Simulation summary

Q: What does r2SCAN+rVV10 give for amorphous silicon oxynitride (SiO1.634N0.244) (remark: a learned potential made the glass)?
A: The phonon heat capacity C_v(500 K) in the harmonic approximation is 0.967 J/g·K and the phonon heat capacity C_v(600 K) in the harmonic approximation is 1.03 J/g·K.